Computed values

r²SCAN gives β-Be(OH)2 a highest LO frequency of the IR-active modes of 3621 1/cm.
r2SCAN and r2SCAN+rVV10 predicts that triclinic C5H5N2NaO4 (space group P-1) has a highest LO frequency of the IR-active modes of 3640 1/cm.
r²SCAN gives orthorhombic K2SnO3 (potassium tin oxide) (space group Pnma) a highest LO frequency of the IR-active modes of 713 1/cm.
r²SCAN gives monoclinic Bi2GeO5 (space group C2/c) a highest LO frequency of the IR-active modes of 804 1/cm.
r²SCAN predicts that ZrRhAs (space group F-43m) has a highest LO frequency of the IR-active modes of 259 1/cm.
r2SCAN+U and HSE06 predicts that orthorhombic K2CrOF5 (space group Cmcm) has a highest LO frequency of the IR-active modes of 1019 1/cm.
r²SCAN predicts that apatite-type Ba10(PO4)6S has a highest LO frequency of the IR-active modes of 1082 1/cm.
r²SCAN gives triclinic Rb2U3O8(TeO3)2 (space group P-1) a highest LO frequency of the IR-active modes of 909 1/cm.
r²SCAN gives orthorhombic Cs2Li3GaO4 (cesium lithium gallium oxide) (space group Ibam) a highest LO frequency of the IR-active modes of 647 1/cm.
r²SCAN predicts that tetragonal CdBeS2 (cadmium beryllium sulfide) (space group I-42d) has a highest LO frequency of the IR-active modes of 575 1/cm.
r2SCAN and r2SCAN+rVV10 predicts that monoclinic Ba2LaInSe4 (barium lanthanum indium selenide) (space group P2/m) has a highest LO frequency of the IR-active modes of 184 1/cm.
r2SCAN+U and HSE06 gives monoclinic SrMnHfN3 (strontium manganese hafnium nitride) (space group P2_1/m) a highest LO frequency of the IR-active modes of 773 1/cm.